Calculated properties

Within r²SCANh, BaSr2O3 (space group P-3m1) (P-3m1 order with 17% unlike pairs) (remark: doubtful: it includes the strain energy of another functional's geometry) is found to have an E − E(P-3m1 order, 33% unlike pairs) of 0.230 meV/atom.
Within DFT (PBEsol), trigonal VHfTaC3 (space group P-3m1) (ordered P-3m1 structure with 0% unlike-atom pairs) (remark: doubtful: it includes the strain energy of another functional's geometry) is found to have an E − E(P-3m1 order, 33% unlike pairs) of 19.06 meV/atom.